DFT results

With r2SCAN+U, we obtain for Mg4VO5 (R-3m) (temperature: 300) (remark: without scattering by spins) a maximum directional κ$_L$ at room temperature from the r2SCAN+U phonon Boltzmann transport equation of 30.98 W/(m K), a κ$_l$,avg (300 K, isotopically pure, BTE, r²SCAN+U) of 28.73 W/(m K), a lattice thermal conductivity along the a axis at room temperature from the Boltzmann transport equation with r2SCAN+U of 30.98 W/(m K), a lattice contribution to the thermal conductivity along b at room temperature (Peierls–Boltzmann equation, r2SCAN with a Hubbard U correction) of 30.98 W/(m K) and a r²SCAN+U Boltzmann transport lattice thermal conductivity κ$_{lat}$ along [001] at room temperature of 16.80 W/(m K). Calculations on Rb$_3$KPt$_3$Si$_{12}$P$_8$ (Pm$\bar{3}$n) with DFT (r2SCAN) yield an atomic volume of 19.8 A^3/atom. With r2SCAN+rVV10, we obtain for K$_2$MgGeO$_4$ (Pca2$_1$) a shear modulus μ of 29 GPa and a tensile modulus of 75 GPa. With harmonic phonons in HSE06 (as a correction to r2SCAN's), we obtain for HfZrO4 (P-4m2) a first moment of the normalized HSE06 phonon DOS of 366 cm^-1, a ZPE (HSE06) of 68.0 meV per atom, a HSE06 frequency of the lowest cell-doubling zone-boundary mode (imaginary modes shown as negative) of 33 cm^-1 and a HSE06 phonon cutoff frequency ω$_{max}$ of 735 cm^-1. With DFT (r2SCAN), we obtain for Mo$_6$O$_3$Br$_8$ (Pm$\bar{3}$m) an atomic volume of 26.4 A^3/atom. With DFT (r2SCAN), we obtain for the (100) surface of MoB2O6 (C2) a VBM depth below vacuum of 9.22 eV. With r2SCAN+U, we obtain for BaLaFeO$_4$ (I4mm) a magnetic moment per atom of 0.00 μB/atom. Calculations on marcasite-type osmium diantimonide with r2SCAN+rVV10 yield a shear modulus μ of 101 GPa and a tensile modulus of 246 GPa. With MPB, on r2SCAN with the gap of HSE06, we obtain for ordered Sr$_{0.5}$Ca$_{0.5}$SnO$_3$ (Pmmn) a shortest wavelength with anomalous dispersion in a waveguide of 605 nm. With r2SCAN+rVV10 with the gap of HSE06, with independent particles, we obtain for BeMoN$_2$ (P6$_3$mc) a highest principal refractive index n$_{max}$ (1550 nm) of 3.58. Calculations on YCu2ScO4 (R-3m) with an optimally tuned hybrid (PBE-based) yield a tuned short-range exact-exchange admixture of 29.6 % and a spread of the Wannier function used for tuning of 0.86 Å². With DFT (r2SCAN), we obtain for Pr$_2$CdSn$_4$ (Pnma) a theoretical density of 7.34 g/cm³, an energy relative to competing phases of 47 meV per atom and a Fermi-level density of states of 0.33 per eV per atom. With DFT (r2SCAN), we obtain for Bi$_3$Se$_4$ (R$\bar{3}$m) a v$_F$ (rms) of 5.65 10⁵ m/s, an a-axis plasma frequency of 3.67 eV, an unscreened plasma frequency along b of 3.67 eV and an ω$_p$ (E ∥ c) of 2.18 eV. With DFT (r2SCAN), we obtain for spinel zinc rhodium oxide an E$_{form}$ of -1.15 eV/atom. With r2SCAN+rVV10, we obtain for CsCdTe$_2$ (P2$_1$/c) an E$_{form}$ of -0.66 eV/atom. With r2SCAN+rVV10, we obtain for Sr$_4$Bi$_2$Te (I$\bar{4}$2d) a K$_0$ of 34 GPa.